Calculated properties

Calculations on Na4InBr5 (I4/m) with DFT (PBEsol) yield a softest optical mode frequency at q = 0 (negative if unstable) of 27.17 1/cm.